Simulation summary

[r²SCAN] Dy (R-3m): dysprosium 5d occupation number per atom = 2.1, E_F-referenced center of mass of the occupied Dy 5d partial DOS = -1.06 eV
[r²SCAN] tetragonal BiMn2Y5 (I4/mcm): yttrium 4d occupation number per atom = 2.2, E_F-referenced center of mass of the occupied Y 4d partial DOS = -1.27 eV, manganese 3d occupation number per atom = 5.5, E_F-referenced center of mass of the occupied Mn 3d partial DOS = -2.88 eV, bismuth 6s occupation number per atom = 1.6, E_F-referenced center of mass of the occupied Bi 6s partial DOS = -11.19 eV
[r2SCAN+rVV10] Rb3MgCl5 (I4/mcm): rubidium 4p occupation number per atom = 6.0, mean energy of the filled rubidium 4p states measured from the valence band edge = -8.84 eV, chlorine 3p occupation number per atom = 5.8, mean energy of the filled chlorine 3p states measured from the valence band edge = -1.45 eV
[r²SCAN] tetragonal MnPt2Rh5 (I4/mmm): manganese 3d occupation number per atom = 5.5, E_F-referenced center of mass of the occupied Mn 3d partial DOS = -2.79 eV, rhodium 4d occupation number per atom = 8.2, E_F-referenced center of mass of the occupied Rh 4d partial DOS = -2.81 eV, platinum 5d occupation number per atom = 8.9, E_F-referenced center of mass of the occupied Pt 5d partial DOS = -3.74 eV
[r²SCAN] orthorhombic FeOSeSr (Cmc21): iron 3d occupation number per atom = 6.3, mean energy of the filled iron 3d states measured from the valence band edge = -2.93 eV, oxygen 2p occupation number per atom = 5.2, mean energy of the filled oxygen 2p states measured from the valence band edge = -4.70 eV, selenium 4p occupation number per atom = 5.2, mean energy of the filled selenium 4p states measured from the valence band edge = -3.07 eV
[r²SCAN] orthorhombic Lu7Te (Cmcm): lutetium 5d occupation number per atom = 2.1, E_F-referenced center of mass of the occupied Lu 5d partial DOS = -1.28 eV, lutetium 4f occupation number per atom = 14, E_F-referenced center of mass of the occupied Lu 4f partial DOS = -5.07 eV, tellurium 5s occupation number per atom = 1.6, E_F-referenced center of mass of the occupied Te 5s partial DOS = -12.64 eV
[r²SCAN] rhombohedral Au4In2LaMg (R-3m): lanthanum 5d occupation number per atom = 2.1, E_F-referenced center of mass of the occupied La 5d partial DOS = -2.53 eV, lanthanum 4f occupation number per atom = 0.2, E_F-referenced center of mass of the occupied La 4f partial DOS = -2.17 eV, gold 5d occupation number per atom = 9.7, E_F-referenced center of mass of the occupied Au 5d partial DOS = -4.88 eV
[r2SCAN+rVV10] monoclinic ordered TlBr0.4Cl0.6 (C2/m): thallium 6s occupation number per atom = 1.9, mean energy of the filled thallium 6s states measured from the valence band edge = -3.78 eV, thallium 6p occupation number per atom = 0.8, bromine 4p occupation number per atom = 5.4, mean energy of the filled bromine 4p states measured from the valence band edge = -1.87 eV, chlorine 3p occupation number per atom = 5.4